{"compound": "C4S3Cl4", "space_group": "P-1", "method": "HSE06 hybrid DFT", "calculated band gap [eV]": 2.92}
{"compound": "Zr3FeF15", "space_group": "R-3c", "method": "r2SCAN+U", "Fe local moment [Bohr magnetons]": 4.14}